{"formula": "AlCl₂(H₂O)-NH₂ AlN cluster at the second transition state of aqueous H₂O₂ oxidation of its Al-N bond", "case": "3 further explicit waters, etchant at 1 mol/L, multistep oxidation; at this point: N-O forms, Al-N breaks, O-O breaks and 2 H transfers", "xc": "ωB97M-V/SMD//B3LYP-D4", "remark": "probably too high, as this functional overestimates saddles with a long O-O bond", "Al-N Wiberg bond order (bond to the leaving group)": 0.11, "intrinsic atomic orbital charge on the central Al [e]": 1.20, "intrinsic atomic orbital charge on the leaving N [e]": -0.65}